Computed values

According to r²SCAN+rVV10, monoclinic Ga18PtNi8S36 [C2/m] has a heat of formation of -0.72 eV atom⁻¹.
According to r2SCAN, tetragonal Al2Ru2YB [P4/mmm] has a heat of formation of -0.69 eV atom⁻¹.
At the r2SCAN level, rhombohedral RuZrRhScTe2 [R3m] shows a heat of formation of -1.00 eV atom⁻¹.
According to r2SCAN, rhombohedral SnHfN2 [R-3m] has a heat of formation of -0.69 eV atom⁻¹.
According to r2SCAN, monoclinic SnMgLa2O6 [P2_1/c] has a heat of formation of -3.08 eV atom⁻¹.
At the r2SCAN level, hexagonal MnAc3Si5 [P-62m] shows a heat of formation of -0.61 eV atom⁻¹.
According to r2SCAN, LaAg3O4 [Pm-3n] has a heat of formation of -1.24 eV atom⁻¹.
At the r2SCAN level, hexagonal Mg4PoSe3 [P-6m2] shows a heat of formation of -1.21 eV atom⁻¹.
According to r2SCAN, δ-TiN has a heat of formation of -1.95 eV atom⁻¹. As measured, it has a formation enthalpy of -338 kJ/mol, or -1.75 eV/atom (rock-salt (B1), 293 K).
According to r²SCAN+rVV10, monoclinic CoZnP2S6 [P2_1] has a heat of formation of -0.45 eV atom⁻¹.
According to PBEsol, hexagonal Ti4C3As [P6_3/mmc] has a heat of formation of -0.95 eV atom⁻¹.
According to r2SCAN, tetragonal Al4Fe3Mn [I4/mmm] has a heat of formation of -0.21 eV atom⁻¹.
According to r2SCAN, In4Nb7Mo5O24 [Pm] has a heat of formation of -2.18 eV atom⁻¹.
According to r²SCAN+rVV10, rhombohedral TiCo8Se18 [R-3m] has a heat of formation of -0.41 eV atom⁻¹.
At the r2SCAN level, orthorhombic Sn3Ti4CaO12 [Pmmn] shows a heat of formation of -2.69 eV atom⁻¹.
At the r2SCAN level, trigonal Mo12Mg7Rb2O32 [P3m1] shows a heat of formation of -2.35 eV atom⁻¹.